First-principles data

Task: estimate the rev-vdW-DF2 result for adsorbed MoF5 on Mo(111) (remark: this method missed its lab check on binding energies; some starts fell apart, so it may be short-lived).
Answer: Gibbs adsorption energy within the harmonic approximation at 200 °C and 10 Pa -3.45 eV, Gibbs adsorption energy within the harmonic approximation at 300 °C and 10 Pa -3.15 eV and Gibbs adsorption energy within the harmonic approximation at 400 °C and 10 Pa -2.85 eV

Task: estimate the RPBE//rev-vdW-DF2 result for CH2CHCHCO adsorbed on Rh(211) (remark: the same calculation in rev-vdW-DF2 missed its lab check on binding energies).
Answer: Gibbs adsorption energy within the harmonic approximation at 200 °C and 10 Pa -0.16 eV, Gibbs adsorption energy within the harmonic approximation at 300 °C and 10 Pa 0.15 eV and Gibbs adsorption energy within the harmonic approximation at 400 °C and 10 Pa 0.45 eV

Task: estimate the optB88-vdW//rev-vdW-DF2 result for CO2 adsorbed on Mo/Si-terminated tetragonal MoSi2(110) (remark: the same calculation in rev-vdW-DF2 missed its lab check on binding energies).
Answer: Gibbs adsorption energy within the harmonic approximation at 200 °C and 10 Pa 0.26 eV, Gibbs adsorption energy within the harmonic approximation at 300 °C and 10 Pa 0.51 eV and Gibbs adsorption energy within the harmonic approximation at 400 °C and 10 Pa 0.76 eV